HSE predicts that SrCaAs2P4 (P1) has a shear modulus (Hill average) of 28.64 GPa, a Young's modulus (Hill average) of 71.95 GPa, an energy of mixing from CaAsP2 and SrAsP2 in the P-1 structure of 6.589 meV/atom, a Poisson's ratio (Hill average) of 0.256, a longitudinal speed of sound in a polycrystal of 4.860 km/s and a transverse speed of sound in a polycrystal of 2.783 km/s.
LDA predicts that monoclinic In2Sb3GaTe9 (Cm) has a density of states within about 0.4 eV of the Fermi level of 0.239 states/eV per atom.
r²SCAN gives Mg2LaPt2 (I4/mmm) a volume of 21.1 Å³/atom.
HSE gives a neutral vanadium-site vacancy (v_{V}) (site 1 of 4) in orthorhombic V6WGe (Amm2) (calculated in a cell of 32 atoms) a density of states within about 0.4 eV of the Fermi level of 0.627 states/eV per atom.
r²SCAN gives a neutral Se antisite on the As site (SeAs) in rhombohedral Tl3AsSe3 (R3m) (supercell size: 28 atoms, reference: pure elements) a formation energy of 1.38 eV.
r²SCAN predicts that a neutral La-on-Cu antisite (4-fold site) in CaLa2Cu4Si4 (Immm) (33-atom cell) has a density of states within about 0.4 eV of the Fermi level of 0.443 states/eV per atom.
PET-OMat-S (machine-learned potential) predicts that rhombohedral Ga4Al2PSb5 (R3) has a formation energy of -0.16 eV/atom.
r2SCAN+SOC gives the monoclinic V2W5 (001) surface (C2/m) (slab thickness = 6.9 Å) a density of states within about 0.2 eV of the Fermi level of 0.913 states/eV per atom.
r²SCAN predicts that Al-site Si (SiAl) in cubic Ti7Al (Fm-3m) (on 1 of 4 sublattice sites) has a substitution energy of -0.67 eV.
GGA-PBEsol predicts that the trigonal Nb4W2Mo3 (11-20) surface (P-3m1) (slab thickness = 4.5 Å) has a surface energy of 2.95 J/m2.
GGA-PBEsol predicts that the tetragonal Pt8Ni (001) surface (I4/mmm) (slab thickness = 7.7 Å) has a surface energy of 2.25 J/m2.
r²SCAN gives the (001) surface of IrBiO4 (P21/c) (3.7 Å film) a calculated band gap of 0.83 eV.
r²SCAN predicts that Ge substituting for Ga (8-fold site) in SrLaGa2 (P-1) (1 in 16) has a density of states within about 0.4 eV of the Fermi level of 0.675 states/eV per atom.
HISS predicts that the trigonal CaBi2O6 (11-20) surface (P-31m) (slab thickness = 5.5 Å) has a calculated smallest direct gap of 3.225 eV.
HSE predicts that Al-site Zn (ZnAl) (site 5 of 5) in monoclinic Al5P4Sb (Cm) (on 1 of 25 sublattice sites) has a calculated widest gap near the Fermi level of 0.742 eV and a calculated gap between filled and empty levels of 0.000 eV.
GGA-PBEsol gives vanadium-site W (W_{V}) in tetragonal Cd2InVAs4 (I-4) (on 1 of 4 sublattice sites) a lattice constant a of 5.997 Å, a lattice constant c of 11.56 Å, a mean distance from the doped site to its 4 nearest neighbours of 2.386 Å and a change in volume per atom of 0.717 %.